{"formula": "low quartz (silica)", "case": "Cd-on-Si substitution, charge -2", "xc": "DFT (r2SCAN)", "remark": "such values missed their lab check", "initial-state O 1s BE shift vs. pristine bulk (one atom, 4.0 Å from defect center) [eV]": -1.41}
{"formula": "m-hafnium oxide", "case": "Pb-on-Hf substitution, charge 0", "xc": "DFT (r2SCAN)", "remark": "such values missed their lab check", "O 1s binding energy shift from the defect-free crystal in the initial-state approximation, for one atom 2.1 Å from the defect centre (lower value of 2 site types at this distance) [eV]": 0.17, "O 1s BE shift vs. defect-free bulk in the initial-state approximation (single atom 2.1 Å from the defect centre, higher-valued of 2 environments at this distance) [eV]": 0.26, "average initial-state O 1s core-level shift (CLS, binding-energy scale) from pristine bulk for 2 atoms in the shell 2.2 Å from the defect center, lower in value of the shell's 2 environments [eV]": 0.07, "O 1s BE shift vs. defect-free bulk in the initial-state approximation (single atom 2.2 Å from the defect centre, higher-valued of 2 environments at this distance) [eV]": 0.32, "initial-state O 1s BE shift vs. pristine bulk (one atom, 2.3 Å from defect center) [eV]": 0.13, "initial-state O 1s BE shift vs. pristine bulk (one atom, 2.4 Å from defect center) [eV]": -0.06}
{"formula": "HfZrO4", "sg": "Pc", "case": "interstitial O, polar orthorhombic phase, Hf and Zr in alternate (001) planes, charge 0, on the O site with 2 Zr at 2.04 to 2.16 Å and 1 Hf at 2.13 Å", "xc": "DFT (r2SCAN)", "remark": "such values missed their lab check", "initial-state O 1s BE shift vs. pristine bulk (one atom, 4.9 Å from defect center) [eV]": 0.18}
{"formula": "monoclinic zirconia", "case": "O interstitial, charge +2", "xc": "DFT (r2SCAN)", "remark": "such values missed their lab check", "initial-state O 1s BE shift vs. pristine bulk (one atom, 2.8 Å from defect center) [eV]": 0.39, "initial-state O 1s BE shift vs. pristine bulk (one atom, 3.0 Å from defect center) [eV]": 0.57, "initial-state O 1s BE shift vs. pristine bulk (one atom, 3.1 Å from defect center) [eV]": 0.44, "O 1s binding energy shift from the defect-free crystal in the initial-state approximation, for one atom 3.2 Å from the defect centre (lower value of 2 site types at this distance) [eV]": 0.34, "O 1s BE shift vs. defect-free bulk in the initial-state approximation (single atom 3.2 Å from the defect centre, higher-valued of 2 environments at this distance) [eV]": 0.43, "initial-state O 1s BE shift vs. pristine bulk (one atom, 4.0 Å from defect center) [eV]": 0.61}
{"formula": "alpha-alumina", "sg": "R-3c, no. 167", "case": "pair made of a vacant O site and a Zn-on-Al substitution, charge +1", "xc": "DFT (r2SCAN)", "remark": "such values missed their lab check", "O 1s binding energy shift from the defect-free crystal in the initial-state approximation, for one atom 2.2 Å from the defect centre (lower value of 2 site types at this distance) [eV]": 0.18, "O 1s BE shift vs. defect-free bulk in the initial-state approximation (single atom 2.2 Å from the defect centre, higher-valued of 2 environments at this distance) [eV]": 0.36, "mean initial-state O 1s binding energy shift of 2 atoms at 2.3 Å from the defect centre, relative to the pristine crystal [eV]": 0.17, "initial-state O 1s BE shift vs. pristine bulk (one atom, 2.7 Å from defect center) [eV]": 0.88, "O 1s binding energy shift from the defect-free crystal in the initial-state approximation, for one atom 2.9 Å from the defect centre (lower value of 2 site types at this distance) [eV]": 0.64, "O 1s BE shift vs. defect-free bulk in the initial-state approximation (single atom 2.9 Å from the defect centre, higher-valued of 2 environments at this distance) [eV]": 0.75}
{"formula": "c-indium oxide", "case": "pair made of a Sn-on-In substitution and a N-on-O substitution, charge 0, on the In site with 6 O at 2.18 Å", "xc": "DFT (r2SCAN)", "remark": "such values missed their lab check", "initial-state O 1s BE shift vs. pristine bulk (one atom, 3.6 Å from defect center) [eV]": -0.01, "initial-state O 1s BE shift vs. pristine bulk (one atom, 3.7 Å from defect center) [eV]": -0.24}
{"formula": "IGZO (InGaZnO₄)", "sg": "P2/m, no. 10", "case": "Hf-on-Ga substitution, Ga and Zn ordered in rows, charge +1", "xc": "DFT (r2SCAN)", "remark": "such values missed their lab check", "initial-state O 1s BE shift vs. pristine bulk (one atom, 1.9 Å from defect center) [eV]": 0.43, "O 1s binding energy shift from the defect-free crystal in the initial-state approximation, for one atom 2.0 Å from the defect centre (lower value of 2 site types at this distance) [eV]": 0.45, "mean O 1s BE shift vs. defect-free bulk in the initial-state approximation (2 atoms 2.0 Å from the defect centre, higher-valued of 2 groups at this distance) [eV]": 0.53, "initial-state O 1s BE shift vs. pristine bulk (one atom, 2.2 Å from defect center) [eV]": 0.75}
{"formula": "rutile SnO2", "sg": "P42/mnm", "case": "vacancy of O next to a vacancy of Sn, charge -2", "xc": "DFT (r2SCAN)", "remark": "such values missed their lab check", "mean initial-state O 1s binding energy shift of 2 atoms at 3.7 Å from the defect centre, relative to the pristine crystal [eV]": -0.01, "initial-state O 1s BE shift vs. pristine bulk (one atom, 3.8 Å from defect center) [eV]": -0.61, "initial-state O 1s BE shift vs. pristine bulk (one atom, 4.0 Å from defect center) [eV]": -0.36}